Compound	Space group	System	Theory	Remark	Result
amorphous SiCN:H dielectric whose H atomic fraction is 21% (represented by Si₄₆N₃₂C₂₆H₂₈)	-	reaction Si-H + H2 → Si-H + H2 of one molecule with one Si-H bond, 3-bond average, typical sites	PBE0-D3(BJ) on r²SCAN+rVV10 geometries	the same calculation in r2SCAN+rVV10 missed its lab check on reaction energies; the glass is a bond-switching model; this glass's gap and easiest reactions may be those of defects; an exchange, so it measures only a rearrangement of the glass	reaction energy (from the free gas and the empty glass, with the by-product removed to the gas, negative if favourable) 0.00 eV
diamond cubic Si	-	substitutional bismuth neighboring substitutional tellurium (BiSi–TeSi), ground-state structure at each charge state q	r²SCAN	-	transition level above valence band (+1/0) 0.69 eV; pressure coefficient of the transition level's height above the valence band (+1/0) -11 meV/GPa; pressure coefficient of the transition level's depth below the conduction band (+1/0) -7 meV/GPa
surface reaction SiH₃Cl_ad → SiH₃_ad + Cl_ad on Si-terminated NbSi₂(10-12) in the presence of 16.3 coadsorbed F per nm²	-	cell cross-section 1.53 nm^2	optB88-vdW//rev-vdW-DF2	the same calculation in rev-vdW-DF2 missed its lab check on clean surfaces' barriers; the surface itself rearranges; an adsorbed state may be short-lived; it may split as it lands; the layer has a lower arrangement that the search missed; the barrier may be too high, as the path starts above the reactants' lowest state; the saddle has no imaginary mode on a rigid slab; the layer rearranges into a higher form than its reference, and a lower one may exist; may include a further rebuilding of the surface	activation barrier from the adsorbed reactant 3.57 eV
hydroxylated wurtzite ZnO(10-10), with 3.0 terminal OH, 3.0 bridging OH and 3.0 H2O per nm²	-	B atom (in BCl2; bonded to 2 Cl, and to 2 O of the surface) of the adsorbed product of the step O-H* + BCl3 → O-BCl2* + HCl, coverage 0.75 per nm²	PBEsol ΔSCF on r²SCAN+rVV10 geometries	not checked against measurements; the product may have lower forms	core-level B 1s binding-energy shift (relative to B bonded to 3 Cl in gaseous BCl3) -2.41 eV
amorphous In-Zn-O with In:Zn = 2:1	-	O atom (bonded to 3 In and 1 Zn; 3.25 Å from the defect) at interstitial H (charge +1; as a hydroxyl; nearest metals Zn at 2.4 Å, Zn at 2.5 Å, In at 2.6 Å, Zn at 2.6 Å and Zn at 3.0 Å)	r²SCAN	such values missed their lab check; a learned potential made the glass	quadrupole coupling C_Q of ¹⁷O 1.58 MHz; field-gradient asymmetry η 0.35
amorphous In-Ga-Zn-O (In:Ga:Zn = 2:3:1)	-	O atom (bonded to 2 Ga and 1 Zn; 3.26 Å from the defect) at an O vacancy holding two H (charge +2; as one H on metal and a hydroxyl; the missing O was bonded to 2 In and 1 Ga; nearest metals Ga at 1.8 Å, In at 2.1 Å, In at 2.5 Å, Ga at 2.9 Å and Zn at 3.1 Å)	HSE06 on r²SCAN geometries	such values missed their lab check; a learned potential made the glass	quadrupole coupling C_Q of ¹⁷O 5.88 MHz
unpassivated clean InSb(110) surface	-	reaction P2(g) → P2* (adsorption of a growth species), periodic surface cell, 1.80 nm²	rev-vdW-DF2//r²SCAN+rVV10	not checked against measurements	adsorption energy (negative if bound) -0.97 eV
amorphous In-Ga-Zn-O (In:Ga:Zn = 2:1:2)	-	O atom (neighbours Ga at 1.83 Å (which has 4 O), Zn at 1.93 Å (5 O), In at 2.27 Å (6 O); H at 2.24 Å; 2.24 Å from the defect) at an O vacancy with one H 2.9 Å away (charge -1; as H on metal; the missing O was bonded to 2 Ga and 1 Zn; the metals nearest to the vacant site are In at 2.1 Å, In at 2.1 Å, Zn at 2.2 Å, Zn at 3.3 Å and Ga at 3.4 Å)	HSE06 ΔSCF on r²SCAN geometries	not checked against measurements; a learned potential made the glass; it may ionize in a larger cell; metals trap two of the electrons, and in HSE06 such forms are almost never as stable as charge +1; includes a lasting rearrangement of the glass; without the cell's charged background, about 0.2 eV higher per unit of positive charge	core-level O 1s binding-energy shift (relative to its element's mean in the defect-free film) -0.76 eV
amorphous In-Ga-O with In:Ga = 2:1	-	Ga atom (bonded to 4 O; 2.86 Å from the defect) at interstitial H (charge +1; as a hydroxyl; nearest metals Ga at 2.4 Å, In at 2.6 Å, Ga at 2.9 Å, In at 2.9 Å and In at 3.1 Å)	HSE06 on r²SCAN geometries	such values missed their lab check; a learned potential made the glass	quadrupole coupling C_Q of ⁷¹Ga 14.0 MHz
the reaction Ir(C2H4)2(acac)* → Ir(CH3C(O)CC(CH3)O)(C2H4)2* + H* on Ir(111) precovered with 7.4 O per nm²	-	1.61 nm² cell, acac: acetylacetonate	harmonic transition-state theory on rev-vdW-DF2	this method missed its lab check on clean surfaces' barriers; may be too fast, as any rise to the separated fragments isn't counted	log10 of the forward rate constant in s⁻¹ (200 °C) 0.6; log10 of the forward rate constant in s⁻¹ (300 °C) 3.0; log10 of the forward rate constant in s⁻¹ (400 °C) 4.7; log10 of the reaction probability per collision from the gas (300 °C, if the layer doesn't block it) -4.5
α-cristobalite SiO₂(101) with a single-silanol density of 4.9 × 10^14 cm⁻²	-	etch step (*O)2(*S)SiF + HF(g) + NH3(g) → (*O)(*S)SiF2 + *OH + NH3(g) (HF breaking the Si-O back bond, with NH3 as the proton's relay; S in place of one of the site's O neighbours), 1.63 nm^2 surface supercell	RPBE//r²SCAN+rVV10	not checked against measurements; a proton is already shared or passed in the adsorbed state	co-adsorption energy of both molecules before reaction (negative if bound) -0.98 eV
H-covered GaP(001), 2×2 reconstructed	-	reaction Ga(CH3)3(g) + H* → Ga(CH3)2* + CH4(g) (exchange with a surface group; the molecule's C atom bonds to the surface group's H atom, and the rest of the molecule stays on the surface) at a surface P atom, one H atom per surface dimer, 1.18 nm² supercell	r²SCAN+rVV10	not checked against measurements	reaction energy (from the separated reactants to the separated products) -0.99 eV; reaction energy (from the separated reactants to the separated products, at the best site found) -1.37 eV; reaction energy (from the separated reactants to the adsorbed products, before desorption) -1.20 eV
Si0.5Ge0.5(100)-(2×1), with one H on each dimer atom	-	C atom (in C6H18AlN3; bonded to 3 H and N; C-N 1.46 Å; one of 4 alike) of reacted Al(NMe2)3 (inserted into a surface Ge-Si bond), coverage 0.82 per nm²	r²SCAN ΔSCF on r²SCAN+rVV10 geometries	its lab check passed, but had no case like this; one random arrangement of the alloy; other products may be lower	core-level C 1s binding energy (from the vacuum level of the adsorbate-free surface, calibrated to one measured line) 289.75 eV
thermal ALD of TiSi2 on Si-terminated C49-TiSi2(021) (axes a < c < b) from Ti(N(CH3)2)3Cp, then SiCl4, then H2	-	doses: 10 Pa for 2 s then 100 Pa for 10 s then 100 Pa for 10 s, with 5 s purges	a mean-field microkinetic model on rev-vdW-DF2 (worse than guessing on published processes)	this model missed its lab check; the model has no sink for the precursor's carbon, so any that stays limits growth; no growth of TiSi2, with solid TiN favoured; that may be false, as this functional puts deposition too far uphill	net Si growth per cycle (400 °C) 0.00 atoms/nm²; net Ti growth per cycle (400 °C) 0.00 atoms/nm²
wurtzite AlN	P63mc	Os on Al's site, charge 0, spin 1/2, about Cs symmetry, nucleus: N with 3 Al at 1.86 to 1.88 Å and 1 Os at 2.00 Å, 2.0 Å from the atom with the most spin	HSE	-	principal ¹⁴N hyperfine value (smallest in size) 0.51 MHz; principal ¹⁴N hyperfine value (middle in size) -0.73 MHz; principal ¹⁴N hyperfine value (largest in size) 9.10 MHz; core-polarization part of the isotropic ¹⁴N hyperfine coupling -1.27 MHz
NH* → H* + N* on Si/Ti-terminated Ti₅Si₃(0001)	-	-	harmonic transition-state theory on r²SCAN+rVV10//rev-vdW-DF2	the same calculation in rev-vdW-DF2 missed its lab check on barriers; run without spin, with rev-vdW-DF2's change with spin added; the program warned about an electronic state; an adsorbed atom has sunk below the surface	log10 of the backward rate constant in s⁻¹ (300 °C, per site at unit coverages) -20.1